Computed values

anatase titanium dioxide (space group I4_1/amd, no. 141) / r2SCAN+rVV10 (remark: doubtful: it includes the strain energy of another functional's geometry) / energy relative to the Pnma structure -115.2 meV/atom
SrHfO3 (space group Cmcm) / r2SCAN+rVV10 (remark: doubtful: it includes the strain energy of another functional's geometry) / energy relative to the Pnma structure 3.69 meV/atom
high-temperature tetragonal niobium oxyphosphate, initialized in the P4/nmm phase / MACE-MPA-0+D3(BJ) (machine-learned potential) / energy relative to the Pnma structure -8.70 meV/atom
barium disilicide (space group P6/mmm, no. 191) / rSCAN (remark: doubtful: it includes the strain energy of another functional's geometry) / energy relative to the Pnma structure 62.49 meV/atom